Calculated properties

At the r2SCANh level, La8Ti7IrNb7WO48 [#1] shows a formation energy from the elements of -3.29 eV/atom.
At the r2SCAN+rVV10 level, NaZr2B5 [#166] shows a formation energy from the elements of -0.76 eV/atom.
At the r2SCAN+rVV10 level, CsLi2BaPt2 [P4/nmm] shows a formation energy from the elements of -0.40 eV/atom.
According to GGA-PBEsol, CdB14As4P12 [#111] has a formation energy from the elements of -0.33 eV/atom.
According to r2SCAN+rVV10, Cs7Sr4Ta6O20 [I4/mmm] has a formation energy from the elements of -2.84 eV/atom.
According to r²SCAN, Nb8O9N7 [#25] has a formation energy from the elements of -2.02 eV/atom.
At the r²SCAN level, K3Li4Ba4Zn4GaF24 [#160] shows a formation energy from the elements of -3.23 eV/atom.
At the r2SCAN+rVV10 level, Cs2CuSc3Se6 [#150] shows a formation energy from the elements of -1.65 eV/atom.
According to r²SCAN, IrPt3Si2 [#115] has a formation energy from the elements of -0.79 eV/atom.
At the r2SCAN+rVV10 level, K2AlICl4 [#57] shows a formation energy from the elements of -1.95 eV/atom.
According to r2SCAN+rVV10, zeta-V2O5 [C2/m] has a formation energy from the elements of -2.48 eV/atom. Measurements on V2O5 (Pmmn) find a formation enthalpy of -373 kcal/mol (298 K).
According to r²SCAN, CoSi4 [#152] has a formation energy from the elements of -0.07 eV/atom.
According to r²SCAN, LiW3O9F [#9] has a formation energy from the elements of -2.41 eV/atom.
At the r²SCAN level, Ir5Pt6Cu4 [P3m1] shows a formation energy from the elements of -0.09 eV/atom.
According to r2SCAN+rVV10, Sc2OsSi [#216] has a formation energy from the elements of -0.51 eV/atom.
At the r2SCAN+rVV10 level, B1 PbS shows a formation energy from the elements of -0.67 eV/atom. In the lab, it shows a formation enthalpy of -100.4 kJ/mol (298 K).
At the r2SCAN+rVV10 level, WSiO5 [#15] shows a formation energy from the elements of -2.58 eV/atom.
According to r²SCAN, Al12Si [Im-3] has a formation energy from the elements of 0.13 eV/atom.
According to r²SCAN, YAu3 [#63] has a formation energy from the elements of -0.71 eV/atom.
At the GGA-PBEsol level, CaIn2O4 [#227] shows a formation energy from the elements of -2.06 eV/atom.
According to r2SCAN+D4, HfMo6S14Br6Cl6 [#166] has a formation energy from the elements of -0.97 eV/atom.
According to r²SCAN, Au4GeAs7 [P1] has a formation energy from the elements of 0.01 eV/atom.
According to HSE, Sc2AlSiSe4 [#164] has a formation energy from the elements of -1.40 eV/atom.
According to r²SCAN, CaSmPt2 [#38] has a formation energy from the elements of -1.15 eV/atom.
At the HSE level, Cs2CuAsSe4 [#82] shows a formation energy from the elements of -0.70 eV/atom.
At the r2SCAN+rVV10 level, RbAsSeS5 [#31] shows a formation energy from the elements of -0.34 eV/atom.
According to r²SCAN, Ca9Nb2O9 [#139] has a formation energy from the elements of -2.80 eV/atom.
At the r2SCAN+rVV10 level, Rb4MgO3 [#2] shows a formation energy from the elements of -1.56 eV/atom.
At the r²SCAN level, Nb2MnAl3 [#194] shows a formation energy from the elements of -0.40 eV/atom.
At the GGA-PBEsol level, Ta2ReC2 [#139] shows a formation energy from the elements of -0.46 eV/atom.
At the HSE level, BeSi2CN2 [#8] shows a formation energy from the elements of -0.92 eV/atom.
At the r²SCAN level, Y3Ge5 [#190] shows a formation energy from the elements of -0.77 eV/atom.